Q: What does ωB97X-D3(BJ) give for gaseous Sn(NHMe)4 (name: tetrakis(methylamido)tin)?
A: The zero-point energy is 5.891 eV.

Task: estimate the B2GP-PLYP-D3(BJ)//ωB97X-D3(BJ) result for the gas-phase dissociation ScMe → Sc + CH3 (remark: not checked against measurements).
Answer: bond dissociation energy at 0 K 2.18 eV